{"compound": "LaTi0.625Y0.375O3", "space_group": "No. 62", "system": "random solid solution", "method": "r²SCAN+U", "ΔE_f [eV/atom]": -3.65}
{"compound": "CdMgSe (75% Cd)", "space_group": "No. 186", "system": "random solid solution", "method": "r²SCAN+rVV10", "ΔE_f [eV/atom]": -0.91}
{"compound": "Zn0.875Mg0.125TiO3", "space_group": "No. 148", "system": "random solid solution", "method": "r2SCAN meta-GGA", "ΔE_f [eV/atom]": -2.73}
{"compound": "Ca2Ni3CuSi2", "space_group": "No. 156", "method": "r2SCAN meta-GGA", "ΔE_f [eV/atom]": -0.50}
{"compound": "CaLaRh", "space_group": "No. 156", "method": "r²SCAN+rVV10", "ΔE_f [eV/atom]": -0.41}
{"compound": "BaLa2PdO5", "space_group": "No. 127", "method": "r2SCAN meta-GGA", "ΔE_f [eV/atom]": -2.90}
{"compound": "Li4BaZn3F12", "space_group": "No. 155", "method": "r2SCAN meta-GGA", "ΔE_f [eV/atom]": -2.99}
{"compound": "Zn0.625Mg0.375GeP2", "space_group": "No. 122", "system": "random solid solution", "method": "r2SCAN meta-GGA", "ΔE_f [eV/atom]": -0.32}
{"compound": "CaV0.75Mn0.25O3", "space_group": "No. 62", "system": "random solid solution", "method": "r²SCAN+U", "ΔE_f [eV/atom]": -2.85}
{"compound": "(Gd0.375Y0.625)2WO6", "space_group": "No. 19", "system": "random solid solution", "method": "r2SCAN meta-GGA", "ΔE_f [eV/atom]": -3.28}
{"compound": "rock-salt AmSb", "method": "r²SCAN+rVV10", "ΔE_f [eV/atom]": -0.98}
{"compound": "LaTi0.375Y0.625O3", "space_group": "Pnma", "system": "random alloy", "method": "r²SCAN+U", "ΔE_f [eV/atom]": -3.72}
{"compound": "Sc5SiO5", "space_group": "No. 12", "method": "r2SCAN meta-GGA", "ΔE_f [eV/atom]": -2.69}
{"compound": "(V0.75Ru0.25)2O5", "space_group": "No. 59", "system": "random solid solution", "method": "r²SCAN+rVV10", "ΔE_f [eV/atom]": -2.06}
{"compound": "CuRu2O6", "space_group": "No. 136", "method": "r2SCAN meta-GGA", "ΔE_f [eV/atom]": -1.00}
{"compound": "Zr0.5Y0.5B12", "space_group": "No. 225", "system": "random solid solution", "method": "r2SCAN meta-GGA", "ΔE_f [eV/atom]": -0.25}
{"compound": "Rh3Bi2Te2", "space_group": "C2/m", "method": "r²SCAN+rVV10", "ΔE_f [eV/atom]": -0.29}
{"compound": "YZr4N4", "space_group": "No. 87", "method": "r2SCAN meta-GGA", "ΔE_f [eV/atom]": -1.74}
{"compound": "FeRe2O8", "space_group": "No. 12", "method": "r²SCAN+U+rVV10", "ΔE_f [eV/atom]": -1.77}
{"compound": "Mo0.65Ru0.35S2", "space_group": "R3m", "system": "random alloy", "method": "r²SCAN+rVV10", "ΔE_f [eV/atom]": -0.71}
{"compound": "layered perovskite Sr2Nb2O7", "space_group": "No. 36", "method": "r2SCAN meta-GGA", "ΔE_f [eV/atom]": -3.20}
{"compound": "Ti2S", "space_group": "No. 58", "method": "r2SCAN meta-GGA", "ΔE_f [eV/atom]": -1.21}
{"compound": "V2Mo7", "space_group": "No. 164", "method": "r2SCAN meta-GGA", "ΔE_f [eV/atom]": -0.10}
{"compound": "SrCaIrAl", "space_group": "No. 160", "method": "r²SCAN+rVV10", "ΔE_f [eV/atom]": -0.46}
{"compound": "GaN0.929As0.071", "space_group": "No. 186", "system": "random solid solution", "method": "r2SCAN meta-GGA", "ΔE_f [eV/atom]": -0.54}
{"compound": "orthorhombic LaTiO3", "space_group": "No. 62", "method": "r2SCAN meta-GGA", "ΔE_f [eV/atom]": -3.52}
{"compound": "Ta2Se3S", "space_group": "No. 2", "method": "r²SCAN+rVV10", "ΔE_f [eV/atom]": -0.97}
{"compound": "AgHgSbSe2", "space_group": "No. 11", "method": "r²SCAN+rVV10", "ΔE_f [eV/atom]": -0.07}
{"compound": "BaSb2F12", "space_group": "No. 2", "method": "r²SCAN+rVV10", "ΔE_f [eV/atom]": -2.94}
{"compound": "(Lu0.25Bi0.75)2Sn2O7", "space_group": "No. 227", "system": "random solid solution", "method": "r2SCAN meta-GGA", "remark": "The cell didn't keep the structure that is given, since the atoms of one kind of site moved 0.31 Å together, so its values are those of a distorted form", "ΔE_f [eV/atom]": -1.92}
{"compound": "Cu2Cd0.25Co0.75SnS4", "space_group": "No. 121", "system": "random solid solution", "method": "r2SCAN meta-GGA", "ΔE_f [eV/atom]": -0.48}
{"compound": "ZnGe0.125Si0.875P2", "space_group": "I-42d", "system": "random alloy", "method": "r2SCAN meta-GGA", "ΔE_f [eV/atom]": -0.39}